Simulation summary

- Ru2ZnGe (space group P4/mmm), (110) surface, 6.3 Å film: r2SCAN+rVV10 DOS near E_F (about ±0.2 eV) 1.137 states/eV per atom
- AlSb(100) (space group I-4m2), 10.9 Å thick: rev-vdW-DF2 DOS near E_F (about ±0.2 eV) 0.469 states/eV per atom